ωB97M-V/SMD//B3LYP-D4 gives the nucleophilic cleavage by F⁻ of the Si–N bond in the Si(OH)₃-NHSi(OH)₃ cluster model of Si3N4 in aqueous media (3 further explicit waters, etchant at 1 mol/L, associative path) (remark: this method missed its lab check) a relative Gibbs energy of the pre-reactive complex (25 °C, separated reactants as zero) of 7.5 kJ mol⁻¹, a free energy of the Si–F bond-forming transition state TS1 relative to the isolated reactants at 25 °C of 32.3 kJ mol⁻¹, a Gibbs free energy of the first intermediate (adduct) relative to the separated reactants at 25 °C of 19.5 kJ mol⁻¹, a ΔG‡(TS2, H transfer) measured from the separated reactants at 25 °C of 52.1 kJ mol⁻¹, a G(INT2, adduct) − G(separated reactants) at 25 °C of 11.4 kJ mol⁻¹ and a ΔG(TS3, Si–N cleavage + H transfer) vs. separated reactants at 25 °C of 27.5 kJ mol⁻¹.

LC-ωPBE-D3(BJ)/SMD//B3LYP-D4 predicts that Ti–N bond cleavage in Ti(OH)₃-NH₂ (a cluster model of an oxidized titanium nitride surface) by H₃PO₄ in aqueous solution (3 further explicit waters, etchant at 1 mol/L, a path on which the metal first binds the new group) (remark: this method missed its lab check; includes the metal's uptake of water; the metal may hold too few waters) has a relative Gibbs energy of the pre-reactive complex (25 °C, separated reactants as zero) of -21.8 kJ mol⁻¹, a free energy of the Ti–O bond-forming transition state TS1 relative to the isolated reactants at 25 °C of -15.2 kJ mol⁻¹, a relative Gibbs energy of intermediate 1 (bond intact, new group other than H2O on the metal center, 25 °C, separated reactants = 0) of -52.7 kJ mol⁻¹, a ΔG_TS2 relative to the free reactants (Ti-O bond forming, T = 25 °C) of -17.0 kJ mol⁻¹, a ΔG(separated reactants → Int2) at 25 °C, with the bond still intact and a new ligand other than water on the metal of -46.3 kJ mol⁻¹ and a ΔG(TS3, Ti–N cleavage + H transfer) vs. separated reactants at 25 °C of -7.4 kJ mol⁻¹.

ωB97M-V/C-PCM//B3LYP-D4 predicts that the aqueous oxidation of the Ge-Ge bond of GeH2(GeH3)-GeH3 (a cluster model of germanium) by H2SO5 (3 further explicit waters, etchant at 1 mol/L, its parts already together, one-step oxidation) (remark: this method missed its lab check) has a relative Gibbs energy of the pre-reactive complex (25 °C, separated reactants as zero) of 31.5 kJ mol⁻¹ and a Gibbs energy ΔG of the post-reactive complex relative to the reactants at infinite separation (25 °C) of -342.2 kJ mol⁻¹.

r2SCAN-D4/SMD//B3LYP-D4 predicts that the aqueous cleavage of the Si-O bond of Si(OH)2F-OSi(OH)3 (a cluster model of SiO2) by NH3 (3 further explicit waters, etchant at 1 mol/L, associative path) (remark: this method missed its lab check) has a relative Gibbs energy of the pre-reactive complex (25 °C, separated reactants as zero) of -9.5 kJ mol⁻¹, a free energy of the Si–N bond-forming transition state TS1 relative to the isolated reactants at 25 °C of 27.9 kJ mol⁻¹, a Gibbs free energy of the first intermediate (adduct) relative to the separated reactants at 25 °C of 11.0 kJ mol⁻¹, a ΔG_TS2 relative to the free reactants (Si-O bond forming, T = 25 °C) of 55.4 kJ mol⁻¹, a G(INT2, adduct) − G(separated reactants) at 25 °C of 44.0 kJ mol⁻¹ and a free energy at 25 °C of the third activated complex (3 hydrogen transfers) with the separated reactants taken as zero of 69.4 kJ mol⁻¹.